Computed values

cadmium beryllium selenide (CdBeSe2) [Pna21], CB electrons
functional: r²SCAN with spin–orbit coupling
thermopower at room temperature for a doping level of 1e+18 cm⁻³: -284 uV/K
thermopower at room temperature for a doping level of 1e+19 cm⁻³: -115 uV/K
thermopower at room temperature for a doping level of 1e+20 cm⁻³: -31 uV/K